DFT (r2SCAN) gives Ni₈CAs (P4/mmm, #123) (remark: doubtful: it includes the strain energy of another functional's geometry) a formation energy of 0.61 eV per atom.